With DFT (r2SCAN), we obtain for rhombohedral Pt<sub>3</sub>In<sub>2</sub>Te<sub>2</sub> in R-3m a density of states within about 0.2 eV of the Fermi level of 0.373 states/eV per atom.

Calculations on ScGaO2Se in P4mm with DFT (PBEsol) yield a highest zone-centre vibration of the computed cell of 667.6 cm⁻¹.

With r²SCAN+SOC, we obtain for orthorhombic HfNb<sub>3</sub>CN<sub>2</sub> in Imm2 a volume of 12.5 Å³/atom.

With DFT (PBEsol), we obtain for Rb2MgGeTe4 in I-42m an elastic constant C13 of 8.54 GPa, an elastic constant C33 of 47.11 GPa, an elastic constant C44 of 7.54 GPa, a Poisson's ratio (Hill average) of 0.279, a longitudinal speed of sound in a polycrystal of 2.545 km/s and a transverse speed of sound in a polycrystal of 1.410 km/s.